Computed values

We ran DFT (PBEsol) on intermetallic BaSc$_4$Al$_5$ (P4/mmm, #123) and found that its formation energy from the elements is -0.37 eV/atom.
When ordered In$_{0.2}$Al$_{0.8}$P$_{0.4}$As$_{0.6}$ (Cm, #8) is calculated with hybrid DFT (HSE06), the formation energy from the elements is -0.60 eV/atom.
We ran DFT (PBEsol) on Y$_2$ScWHf$_3$N$_8$ (C2/m, #12) and found that its formation energy from the elements is -1.68 eV/atom.
When La$_2$PtSe (lanthanum platinum selenide) (R$\bar{3}$m, #166) is calculated with BEEF-vdW (remark: doubtful: it includes the strain energy of another functional's geometry), the formation energy from the elements is -1.54 eV/atom.
We ran r2SCAN+D3(BJ) on KAlSTe (I212121) (remark: doubtful: it includes the strain energy of another functional's geometry) and found that its formation energy from the elements is -1.19 eV/atom.
When Sr$_2$PdGe$_2$ (strontium palladium germanide) (C2/m, #12) is calculated with hybrid DFT (HSE06) (remark: doubtful: it includes the strain energy of another functional's geometry), the formation energy from the elements is -0.71 eV/atom.
When Sr$_3$SiN$_3$ (R$\bar{3}$, #148) is calculated with MACE-MPA-0 (machine-learned potential), the formation energy from the elements is -0.93 eV/atom.
We ran WC on SrAuP (strontium gold phosphide) (I4$_1$md, #109) (remark: doubtful: it includes the strain energy of another functional's geometry) and found that its formation energy from the elements is -0.91 eV/atom.